Computed values

r2SCAN gives the point defect Mn_Cu in orthorhombic SrCuO₂ (1 out of 8) a ΔE_sub of -2.47 eV. r2SCAN+D3(BJ)-ATM predicts that Si substituting for Al in MgInAlSe4 (I-4) (1 in 8) has a ΔE_sub of 2.93 eV. r2SCAN predicts that the point defect In_Ge (site 3 of 3) in K₂Cu₃Ge₅O₁₄ (P1̄) (1 out of 5) has a ΔE_sub of 1.94 eV. r2SCAN predicts that the point defect Si_Sb in CaFe₄Sb₁₂ skutterudite (1 out of 24) (remark: doubtful: the cells may be in different spin or electronic states, so their differences needn't come from the stated change) has a ΔE_sub of 0.67 eV.